Simulation summary

Within r2SCAN meta-GGA, TiP-type zirconium monoarsenide is found to have a resistivity at 300 K of a square wire 8 nm wide in r2SCAN of 55.4 μΩ cm.
Within r²SCAN+rVV10, NbO(PO4) (P4/n) is found to have a formation energy of -2.7 eV per atom.
Within HSE06 hybrid DFT, Hf₃SnO₈ (P2) is found to have a volume of 12 Å³ per atom.
Within DFT (PBEsol), Mg₄Hg₃P₂ (P-3m1) is found to have a magnetic moment of 0.0 μB per atom.